{"compound": "Sc3NiZn2", "space_group": "#12", "method": "MS1", "near-Fermi-level density of states (DOS, window half-width ≈ 0.4 eV) [states/eV per atom]": 0.660}
{"compound": "CaAuBiSe3", "space_group": "#11", "system": "(010) surface plane, slab thickness = 8.1 Å", "method": "GGA-PBEsol", "average nearest-neighbour interatomic distance [Å]": 2.638, "slab thickness d between the centres of the outermost atoms [Å]": 7.492, "shortest interatomic contact [Å]": 2.469}
{"compound": "Ba2CuO2F", "space_group": "#166", "system": "neutral vacant barium site (Va_Ba), 42-atom simulation cell, with respect to the elemental phases", "method": "SevenNet-0 (machine-learned potential)", "E_form [eV]": 4.8}
{"compound": "HfZrAg", "space_group": "#129", "method": "GGA-PBEsol", "remark": "without LO-TO splitting", "top zone-centre optical mode [1/cm]": 178}